DFT results

- cubic IrWGe2 [Fm-3m, No. 225]: DFT (PBEsol) lowest optical phonon at the zone centre (negative if imaginary) 116.4 cm⁻¹, electron-phonon coupling constant λ 0.688, electrons' mean free path at 300 K 4.508 nm